Calculated properties

Compound & Space group & System & Method & Remark & Result & observed \\
\hline
MgCd3O4 & P-43m & - & GGA-PBEsol & - & CBM effective mass 0.10 m_0 & - \\
AlNi$_{6}$Sn$_{2}$ & P$\bar{6}$2m & - & MACE-MPA-0 (machine-learned potential) & - & cell volume per atom 13.5 A^3/atom & - \\
O$_{7}$Sc$_{2}$Ti$_{2}$ & C2/m & +1.5% [100] uniaxial strain, lateral dimensions fixed & GGA-PBEsol & - & strain energy 2.270 meV/atom; uniaxial stress σ (positive in tension) 3.980 GPa & - \\
CFeIrTe & Pmn2$_{1}$ & - & revPBE & doubtful: it includes the strain energy of another functional's geometry & E$_{form}$ 0.51 eV/atom & - \\
AlO$_{4}$Ta & I4$_{1}$md & +1.5% isotropic strain within the (001) plane & GGA-PBE & - & lattice parameter a 6.632 angstrom; c 5.908 angstrom; density ρ 6.950 g/cm3; mean nearest-neighbour (NN) spacing 1.923 angstrom; shortest bond length from O to its first coordination sphere 1.908 angstrom; maximum distance from O to its first-shell neighbors 2.053 angstrom & unstrained AlO4Ta (alumotantite, Pbcn): density 7.47 g/cm³ \\
Al3PAs2 & Imm2 & +2% uniaxial strain along [010] & GW (G0W0@PBE) & - & calculated energy gap 1.99 eV & - \\
Al$_{4}$N$_{5}$Y & R$\bar{3}$m & - & GGA-PBE & - & cell volume per atom 9.7 A^3/atom & - \\
zinc-blende AlAs & F-43m & +4.5% uniaxial strain along [001] & GW (G0W0@PBE) & - & calculated energy gap 1.87 eV & unstrained AlAs (F-43m): band gap 2.2 eV (0 K) \\
HfZrN2 & P4/mmm & - & LAK & - & N(E) within ~0.2 eV of E$_{F}$ 0.310 states/eV per atom; average electron speed at the Fermi level 10.11 10⁵ m/s & - \\
In2GaAlO6 & P-6m2 & +2.4% uniaxial strain along [0001], other dimensions held & SevenNet-l3i5 (machine-learned potential) & - & strain energy 5.418 meV/atom; uniaxial stress σ (positive in tension) 6.111 GPa & - \\
Al$_{2}$LuO$_{6}$Y & Imm2 & lattice fixed to that of LaYAl$_{2}$O$_{6}$ & HSE & - & calculated minimum direct band gap 5.990 eV & - \\
ordered Zr$_{0.5}$Ti$_{0.5}$SnS$_{4}$ & - & two-dimensional structure & GGA-PBE & - & ionization potential (IP) 6.48 eV & - \\
Al$_{2}$As$_{3}$Ga & Imm2 & under 3 GPa & DFT-LDA & - & cell volume per atom 21.6 A^3/atom & - \\
BGa$_{3}$In$_{2}$Sb$_{6}$ & P3m1 & - & PET-MAD-S 1.6 (machine-learned potential) & without LO-TO splitting & highest Γ-point phonon frequency 534 cm-1 & - \\
CoCu$_{4}$Ni$_{2}$ & Imm2 & - & EAM (force field) & - & isotropic shear modulus μ (Hill approximation) 66.19 GPa; Hill-averaged Young's modulus 171.2 GPa; Hill-averaged Poisson ratio 0.293; polycrystalline longitudinal sound velocity 5.034 km s⁻¹; S-wave velocity of the polycrystalline material 2.724 km s⁻¹; θ$_{D}$ from the mean sound velocity 401.6 K & - \\
CoPd & R$\bar{3}$m & +1% strain applied along the [0001] axis & MEAM (force field) & - & cell volume per atom 13.2 A^3/atom & - \\
STeW & R3m & - & HSE06@PBE & - & calculated minimum direct band gap 1.983 eV & - \\
Cd3SSeTe & P3m1 & - & Stillinger-Weber (force field) & - & cell volume per atom 28.6 A^3/atom & - \\
Al$_{5}$B$_{2}$P$_{7}$ & Imm2 & - & PET-OMat-S+D3(BJ) (machine-learned potential) & - & cell volume per atom 17.4 A^3/atom & - \\
Ga$_{2}$O$_{6}$SiZn & P4/mmm & - & GGA-PBEsol & - & density ρ 5.543 g/cm3; mean nearest-neighbour (NN) spacing 1.917 angstrom; lattice parameter a 3.586 angstrom; c 7.664 angstrom; average distance from the Ga site to its 12 nearest neighbors 2.606 angstrom & - \\
HfN$_{8}$Si$_{5}$ & Pm & +3.6% isotropic strain within the (001) plane & GGA-PBEsol & - & cell volume per atom 11.9 A^3/atom & - \\
MgCd2Zn3Se6 & P31m & - & DFT-LDA & - & lattice parameter a 7.021 angstrom; c 6.728 angstrom; density ρ 5.314 g/cm3; mean nearest-neighbour (NN) spacing 2.455 angstrom & - \\
Ag2TaNbO6 & R3 & +2% biaxial strain in the (0001) plane, other dimensions held & GGA-PBEsol & - & mean nearest-neighbour (NN) spacing 2.032 angstrom; shortest bond length from Ta to its first coordination sphere 1.933 angstrom; maximum distance from Ta to its first-shell neighbors 2.103 angstrom & - \\
GaTh & R$\bar{3}$m & - & rVV10+SOC & doubtful: it relaxed to a cell whose proportions differ from the given one's by over 8% & N(E) within ~0.2 eV of E$_{F}$ 0.931 states/eV per atom; average electron speed at the Fermi level 4.144 10⁵ m/s; energy relative to the Pnma phase 258.7 meV/atom & - \\
L12 Pt3Zn & Pm-3m & - & GGA-PBE & - & N(E) within ~0.2 eV of E$_{F}$ 0.974 states/eV per atom & - \\
Mg$_{5}$O$_{6}$Zn & P31m & +1% isotropic strain within the (10$\bar{1}$0) plane & r²SCAN & - & CBM effective mass 0.35 m_0 & - \\
AuGaTe$_{2}$ & P$\bar{3}$m1 & - & r²SCAN & - & cell volume per atom 24.9 A^3/atom & - \\
cubic Cl$_{2}$Sr & - & -1% isotropic strain within the (001) plane & r2SCAN+D3(BJ)-ATM & doubtful & CBM effective mass 0.72 m_0 & - \\
Ti4CN3 & Pmmm & +4.5% biaxial strain in the (001) plane & GGA-PBEsol & - & N(E) within ~0.2 eV of E$_{F}$ 0.387 states/eV per atom; strain energy 65.33 meV/atom; mean in-plane stress σ$_{∥}$ (positive = tensile) 23.68 GPa & - \\
ZnSnO3 & C2/m & +2.4% uniaxial strain along [010] & r²SCAN & - & cell volume per atom 12.3 A^3/atom & - \\
hcp La & - & (0001) in-plane biaxial strain of +1.6%, no out-of-plane cell relaxation & GGA-PBEsol & - & N(E) within ~0.2 eV of E$_{F}$ 1.868 states/eV per atom; strain energy 3.297 meV/atom; mean in-plane stress σ$_{∥}$ (positive = tensile) 0.901 GPa & - \\
C$_{2}$Cr$_{2}$TiW & P4mm & - & DFT-LDA & - & N(E) within ~0.2 eV of E$_{F}$ 0.608 states/eV per atom & - \\